DFT results

## InGa4P3NSb (Cm, No. 8)
DFT (PBEsol) results
heat of formation: -0.2 eV atom⁻¹

## TiMo2Si5Ge (C2, No. 5)
DFT (PBEsol) results
heat of formation: -0.6 eV atom⁻¹